First-principles data

According to r²SCAN, Mg14ZnGa (space group P-6m2) has a net magnetic moment of 0.00 μB per atom. According to r²SCAN, Au2TiAl (space group Fm-3m) has a net magnetic moment of 0.00 μB per atom. According to r²SCAN, CeRh2B2C (space group I4/mmm) has a net magnetic moment of 0.00 μB per atom. At the r²SCAN level, Ca3Zn2Ge3 (space group Cmcm) shows a net magnetic moment of 0.00 μB per atom.